DFT results

compound	symmetry	case	functional	remark	result	lab value
ScVSi2S2	#99	silicon-site arsenic, substitution level 1/8	PBEsol	-	lattice parameter a 3.435 Å; c 7.637 Å; average bond length at the dopant site (8 nearest neighbors) 2.601 Å; volume change per atom 0.805 %	-
HfZrS2Te2	-	neutral Zr-on-Hf antisite in a sheet, 36-atom cell	PBEsol	doubtful	ionization potential (IP) 4.63 eV	-
GaAlN2	#8	neutral nitrogen monovacancy (site 3 of 6), supercell of 24 atoms	HSE06	doubtful	total spin magnetic moment of the cell 0.500 μB; maximum local spin moment 0.047 μB	-
Cd2SeS	#115	-	r2SCAN	-	electron effective mass 0.12 m_e	-
Mg2GeO4	#122	-	rigid-ion Morse (force field)	-	Voigt–Reuss–Hill shear modulus 31.61 GPa; Young's modulus E in the Hill approximation 86.08 GPa; c11 118.1 GPa; c12 80.78 GPa; c13 110.4 GPa; c33 160.8 GPa	Mg2GeO4 (spinel, Fd-3m): shear modulus = 110 GPa (single crystal, 298 K)
stishovite (SiO2)	-	(110)-oriented surface, slab thickness = 5.9 Å	r²SCAN+D4	-	ionization potential (IP) 8.51 eV	SiO2 (amorphous): ionisation energy = 9.4 eV
ScGa2Al3N6	#8	neutral gallium monovacancy (site 1 of 2), supercell of 36 atoms	HSEsol	-	calculated widest DOS gap near the Fermi level E_F 2.285 eV; calculated electronic gap between occupied and empty levels 0.784 eV; total spin magnetic moment of the cell 3 μB; maximum local spin moment 0.539 μB	-
δ′-NbN (10-10)	#194	slab thickness = 10.3 Å	PBE	-	electron work function 3.69 eV	NbN (phase not stated): work function = 3.92 eV
Ag2CuSn (100)	#59	slab thickness = 4.7 Å	PBE	-	electronic DOS in a window of about ±0.2 eV centered on the Fermi energy 0.518 states/eV per atom	-
PtPdTe4 (010)	#14	slab thickness = 9.9 Å	PBEsol	-	surface energy γ 0.45 J/m²	-
B2 ScAl	-	scandium-site nickel, substitution level 1/16	r2SCAN	-	electronic DOS in a window of about ±0.4 eV centered on the Fermi energy 0.465 states/eV per atom	-
Co2Ni2SiGe	#6	-	PBE	-	lattice parameter a 5.063 Å; b 3.750 Å; c 7.154 Å; conventional unit-cell parameter β 90.33 degrees	-